Calculated properties

| Crystal | Theory | Remark | std. dev. over samples of the +1/-1 transition energy level, most stable site for each charge [eV] |
|---|---|---|---|
| interstitial H in amorphous InGaZnO4 | DFT-HSE06 | a learned potential made the glass; not checked against measurements; the RPA puts such levels lower in energy; some of its traps are shallow in r2SCAN, and may ionise in a larger cell | 0.17 |